Calculations on silicon at the Σ5 (210)[001] symmetric tilt grain boundary in fcc rhodium (most stable interstitial site, one solute atom per 0.81 nm²) with r²SCAN (remark: this method missed its lab check) yield an E_seg relative to a substitutional site in bulk Rh (negative if bound) of -0.86 eV.
With HSE06, we obtain for the Mo_Si defect in 4H-carborundum (on the quasi-cubic site of Si, net spin 1 μB at charge +1 and 2 μB at charge 0) (remark: such values missed their lab check) a FWHM at 0 K of the luminescence from electron capture by a centre of charge +1 of 0.39 eV and a spectral width of the emission at T = 0 K (h⁺ capture, initial q = 0) of 0.40 eV.
Calculations on the aqueous conversion of [CuBr(H2O)4]⁺ (square pyramidal, doublet) to [CuBr(H2O)5]⁺ (octahedral, doublet) (balanced by liquid water) with r2SCAN-D4/SMD//B3LYP-D4 with no outer waters (remark: not checked against measurements) yield a standard ΔG at 25 °C of 5.2 kJ/mol.
With HSE06 on r2SCAN geometries, we obtain for an O atom (bonded to 3 Ga; 2.35 Å from the defect) at interstitial H (charge -1; as H on metal; nearest metals Ga at 1.7 Å, Ga at 1.8 Å, Ga at 2.6 Å, Ga at 3.2 Å and Ga at 3.4 Å) in Ga2O3 with an amorphous structure (remark: such values missed their lab check; a learned potential made the glass; usually not the lowest form at this charge) an electric quadrupole coupling constant C_Q of the O-17 nucleus of 5.78 MHz.
Calculations on one impact of a neutral 25 eV H atom on bare (0001) face of Ru (incident along the normal, aimed at a point 0.1 Å from the highest Ru atom, on a line that passes 0.10 Å from Ru at the top and 1.48 Å from Ru 2.0 Å below the top, slab at 0 K, depths below the host's highest atom, negative above it) with r2SCAN molecular dynamics (remark: the pseudopotentials make the closest collision's repulsion too high; one trajectory, not a mean; leaves out the loss to the electrons, which may be larger) yield an E_kin,proj(t = 5.3 fs) of 26.34 eV and an E_kin,proj(t = 6.2 fs) of 25.04 eV.
Calculations on adsorbed CH3C(N)NCH(CH)CH2 on Al/Co-terminated CoAl(110) with RPBE//rev-vdW-DF2 (remark: the same calculation in rev-vdW-DF2 missed its lab check) yield a formation energy (gas-phase references: CH4, NH3, H2) of 7.55 eV.
Calculations on the reaction 1/2 H2(g) → H(surface) on monolayer MoS2 with 11.5 H per nm² adsorbed (1.40 nm² cell) with r2SCAN+rVV10 (remark: not checked against measurements; a rebuilt layer, which a real surface needn't reach) yield a mean ΔE_rxn from zero up to this coverage of 0.85 eV and an incremental reaction energy, averaged from 8.6 per nm² up to this coverage of 0.72 eV.
Calculations on SiGe (F-43m) at a substitutional Sb doping level of 8.7×10²⁰ cm⁻³ (Ge-site dopant fraction x = 3.7%) (ordered alloy, periodic array of neutral dopants, at the undoped r2SCAN lattice, no spin-orbit coupling) with r²SCAN (remark: not checked against measurements) yield a VBM energy of the doped crystal relative to the pristine VBM, after alignment at the host cores of -0.050 eV, a spectral weight PKm(k) of the valence band edge state of 100 %, a projection of the VBM state onto Sb of 2.9 %, an EC(doped) − EC(undoped) with the host cores aligned of -0.065 eV, a CBM spectral weight of 99 % and a CBM weight on Sb of 4.8 %.
With transition-state theory on r2SCAN+rVV10, we obtain for the reaction [C2H3O2]* + Ru(dmbd)(CO)3 → [C2H3O2]Ru(dmbd)(CO)2* + CO (Ru(dmbd)(CO)3 = tricarbonyl(2,3-dimethylbutadiene)ruthenium) at a full inhibitor layer of acetic acid (bound by AcOH + OH* → C2H3O2* + H2O; 3.4 per nm²) on a-SiO2 slab with 4.1 surface OH per nm² (1.45 nm² cell, gas at 10 Pa) (remark: not checked against measurements; an unconfirmed saddle; one patch of a glass that a learned potential made; the slab has a lower form; with estimated vibrations) a kB T² d ln k/dT for the reaction from the adsorbed state at 250 °C of 1.69 eV, a base-10 logarithm of the Arrhenius A factor for reaction from the adsorbed precursor state in s⁻¹ at 250 °C of 14.2, a lg(k/s⁻¹) for the reaction starting from the adsorbed state, 250 °C of -2.2, a log10 kr (reverse reaction, kr in s⁻¹) at 250 °C of 9.1 and a log10 of the reactive uptake coefficient at 250 °C of -14.2.
Calculations on the gas-phase dissociative electron attachment e⁻ + TiMeCl → TiMe⁻ + Cl with CCSD(T)//ωB97X-D3(BJ) (remark: not checked against measurements) yield a thermochemical threshold Eth(0 K) of 4.18 eV.
With transition-state theory on ωB97M-V//PBE0-D3(BJ), we obtain for the gas-phase reaction Hf(OEt)4 + HF → HfF(OEt)3 + EtOH (remark: not checked against measurements; the reactants first form a complex; the barrier from the reactants' complex may be much higher) a log10 of the pseudo-first-order rate coefficient (s⁻¹) at 200 °C under 100 Pa of the co-reactant of 6.2, a log10 of the pseudo-first-order rate coefficient (s⁻¹) at 300 °C under 100 Pa of the co-reactant of 5.3 and a log10 of the pseudo-first-order rate coefficient (s⁻¹) at 400 °C under 100 Pa of the co-reactant of 4.8.
Calculations on the reaction HfCl4* + H* → HfCl3* + HCl* on Si-terminated HfSi(210) (axes b < c < a) with r2SCAN+rVV10//rev-vdW-DF2 (remark: the same calculation in rev-vdW-DF2 missed its lab check; a reactant or product has no intact minimum) yield a barrier height from the separately adsorbed reactants of 2.16 eV.
With r2SCAN-D4//ωB97X-D3(BJ), we obtain for the gas-phase dissociative electron attachment e⁻ + InMe2(tBu) → InMe2 + tBu⁻ (remark: not checked against measurements) a thermochemical threshold Eth(0 K) of 2.08 eV.
With r2SCAN ΔSCF on r2SCAN+rVV10 geometries, we obtain for an F atom (bonded to Ir of the surface; one of 3 alike) of reacted ClF3 (split into Cl (on Ir) and 3 × F (on Ir)) on Ir(111) (clean surface) (coverage 0.98 per nm²) (remark: its lab check passed, but had no case like this; other products may be lower) a BE(F 1s) relative to the Fermi edge with single-line experimental calibration of 681.78 eV.
Calculations on an In atom (bonded to 5 O; 3.94 Å from the defect) at interstitial H (charge -1; as H on metal; nearest metals In at 1.8 Å, In at 2.8 Å, Ga at 3.0 Å, Zn at 3.2 Å and In at 3.3 Å) in low-density amorphous structure of InGaZnO4 at 5.24 grams per cubic centimetre with LAK on r2SCAN geometries (remark: such values missed their lab check, which had only other elements; a learned potential made the glass; usually not the lowest form at this charge; includes a lasting rearrangement of the glass) yield a ¹¹⁵In C_Q of -254 MHz.
With GGA-PBEsol, we obtain for polar Pca2₁ ZrO2 containing Mg on 9.38% of cation sites together with compensating O-site vacancies on 4.69% of O sites (stress-free, one quasi-random Zr29Mg3O61 cell, single domain, axis 1 the long one and 3 along the polarization as counted from fluorite) (remark: not checked against measurements; a more distorted form of the stress-free polar phase is lower; functionals disagree widely) a piezoelectric coefficient e33 of -0.50 C/m2.